Calculated properties

rev-vdW-DF2 run on the reaction SiHCl3* → SiCl3* + H* on Co/Si-terminated CoSi(100) (remark: this method missed its lab check; it probably has a faster way to split; an earlier saddle may be higher; further bonds break past the saddle) finished: transition-state energy referenced to the vapor-phase reactant = -1.18 eV
rev-vdW-DF2 run on reaction Mo(CH2CHCH2)Cp(CO)2* → Mo(CH2CHCH)Cp(CO)2* + H* on Mo(110) precovered with 11.4 H per nm², A = 1.75 nm² (remark: this method missed its lab check on clean surfaces' barriers) finished: transition-state energy referenced to the vapor-phase reactant = -2.98 eV, difference in gas-referenced transition-state energy between the covered and clean surfaces (covered − clean) = 1.41 eV